r²SCAN run on CCr2N (C2/m) finished: bulk modulus K = 264 GPa
r²SCAN run on ClF4KRb2SeZr (Imm2) finished: bulk modulus K = 22 GPa
r²SCAN run on F8HfSn (Cmmm) finished: bulk modulus K = 60 GPa
r2SCAN+U run on molybdenum pentoxide (Pc) finished: bulk modulus K = 57 GPa
r²SCAN run on B3NO3 (Pmc2_1) finished: bulk modulus K = 252 GPa
r²SCAN run on Ta3C (R-3m) finished: bulk modulus K = 244 GPa
r2SCAN+U run on O5SrV2 (C2/c) finished: bulk modulus K = 105 GPa
r2SCAN+rVV10 run on S9Sc4Zr5 (P-6m2) finished: bulk modulus K = 132 GPa
r2SCAN+U run on Cu7O6Pd (C2/m) finished: bulk modulus K = 139 GPa
r²SCAN run on CuS4ScZr (Imma) finished: bulk modulus K = 85 GPa
r²SCAN run on BeN2Ti4 (Cmcm) finished: bulk modulus K = 196 GPa
r²SCAN run on dihydroxyaluminum sodium carbonate (Imma) finished: bulk modulus K = 61 GPa
r²SCAN run on Cs4GeH4N2O3 (P2_1/c) finished: bulk modulus K = 20 GPa
r2SCAN+U run on AlFeO6Rh2 (R3) finished: bulk modulus K = 240 GPa
r²SCAN run on Mg3O4V (P6_3/mmc) finished: bulk modulus K = 173 GPa
r2SCAN+rVV10 run on As (Cmce) finished: bulk modulus K = 32 GPa; vs experiment: As (R-3m): bulk modulus = 63.1 GPa (298 K)
r2SCAN+U run on AlFeO3 (C2/m) finished: bulk modulus K = 169 GPa
r2SCAN+rVV10 run on AgBiHgSnSr2 (P3m1) finished: bulk modulus K = 41 GPa
r²SCAN run on AlMn2Nb2 (C2/m) finished: bulk modulus K = 126 GPa
r²SCAN run on Zr3TaMo2B2CN3 (Amm2) finished: bulk modulus K = 291 GPa
r²SCAN run on Cu2In2MgS5 (Cm) finished: bulk modulus K = 70 GPa
r²SCAN run on PbBi2MgO8 (P-421m) finished: bulk modulus K = 142 GPa
PBEsol run on FeCoAl4 (P4/mmm) finished: bulk modulus K = 154 GPa
r2SCAN+U run on GaMo2O6 (Pc) finished: bulk modulus K = 234 GPa